When the reaction C4H12NOSi* + H2 → C4H13NOSi + H* at a full inhibitor layer of bis(dimethylamino)dimethylsilane (bound by SiMe2(NMe2)2 + H* → SiC4H12N* + C2H7N; 2.0 per nm²) on OH-terminated amorphous TiO₂ (4.1 OH nm⁻²) (surface cell area 1.46 nm²) is calculated with r2SCAN+rVV10 (remark: one patch of a glass that a learned potential made), the d_H-Ti (new bond, product state) is 1.71 Å.